Simulation summary

ωB97X-D3(BJ) run on reactant-side complex (gas-phase ligand exchange, Ta(CH3)3Cl2 + Si2H6 → TaH(CH3)3Cl + SiH3SiH2Cl), singlet finished: Ta-Cl distance (bond that the reaction breaks) = 2.33 Å, Ta-Cl Mayer bond order (bond that the reaction breaks) = 1.11, Si-H distance (bond that the reaction breaks) = 1.49 Å, Si-H Mayer bond order (bond that the reaction breaks) = 0.91, Ta-H distance (bond that the reaction forms) = 3.15 Å, Ta-H Mayer bond order (bond that the reaction forms) = 0.05
CCSD(T)//ωB97X-D3(BJ) run on gas-phase dissociative electron attachment e⁻ + SiH2(iBu) → SiH2⁻ + iBu (remark: not checked against measurements) finished: thermochemical threshold energy at 0 K = 1.55 eV